When BaAuGe₃ (I4mm) is calculated with r2SCAN meta-GGA, the ρ is 8.06 g/cm³, the cohesive energy Ec is 3.89 eV per atom and the total DOS at the Fermi energy is 0.23 per eV per atom.
When CsFeCrF₇ (P2₁) is calculated with r2SCAN+U (remark: the magnetic order is undecided), the maximum local magnetic moment is 4.05 μ_B, the magnetization is 0.16 T and the energy change from FM to the most stable non-FM ordering is -11 meV per magnetic atom.
We ran r2SCAN meta-GGA on SrSnN₂ (I-42d) and found that its E_f is -0.49 eV per atom.
When a (011)-oriented β-Ba₂TiO₄ surface is calculated with r2SCAN meta-GGA, the surface energy σ is 0.70 J/m².
When LaCoAlCmO₆ (Pm) is calculated with r2SCAN+U, the ρ is 8.69 g/cm³ and the decomposition energy (negative if stable) is 22 meV per atom.
When MnFe₂Si₂ (P4/m) is calculated with DFT (PBE), the magnetic moment per atom is 0.00 μB per atom.
We ran r2SCAN+rVV10 on NiSnAs2O6 (R3) and found that its E_f is -1.44 eV per atom.
When ZnB₂O₄ (C2) is calculated with HSE06 hybrid DFT, the calculated VBM–CBM gap is 5.87 eV.